DFT results

Formula & Symmetry & Method & Result \\
\hline
La$_{4}$SiBiSe$_{2}$ & P2/m & r²SCAN+rVV10 & stiffness coefficient c$_{11}$ 104 GPa; stiffness coefficient c$_{12}$ 33.6 GPa; stiffness coefficient c$_{13}$ 45.9 GPa; stiffness coefficient c$_{22}$ 111 GPa; stiffness coefficient c$_{23}$ 48.5 GPa; stiffness coefficient c$_{33}$ 97.8 GPa \\
NaU$_{3}$O$_{8}$ & P-62m & r²SCAN+U & calculated energy band gap 1.87 eV \\
C$_{9}$H$_{11}$Cu$_{2}$N$_{15}$ & P-1 & r²SCAN+rVV10 & net spin moment 0.00 μB/atom \\
SrCa$_{2}$Ge$_{4}$ & Immm & r2SCAN meta-GGA & Im ε$_{inter}$ at ħω = 3 eV 15; Im ε$_{inter}$ at ħω = 5 eV 6.8 \\